DFT results

| compound | space group | system | method | result |
|---|---|---|---|---|
| BaZnIn$_{3}$ | #119 | - | PBEsol | lowest optical phonon at the zone centre (negative if imaginary) 24.02 cm⁻¹ |
| Ca$_{2}$CdO$_{3}$ | #164 | on the lattice of Ca2MgO3 | LDA | lowest optical phonon at the zone centre (negative if imaginary) 138.5 cm⁻¹; mean electronic relative permittivity 4.352; long-wavelength refractive index (mean over directions) 2.086; birefringence (extraordinary less ordinary index) -0.017 |
| Rb$_{2}$SnF$_{2}$Cl$_{4}$ | #12 | on the lattice of Rb2GeF2Cl4 | r2SCAN | lowest optical phonon at the zone centre (negative if imaginary) -44.24 cm⁻¹ |
| MgYScPt$_{2}$ | #119 | +1.5% biaxial strain in the (001) plane | r2SCAN | lowest optical phonon at the zone centre (negative if imaginary) 53.87 cm⁻¹ |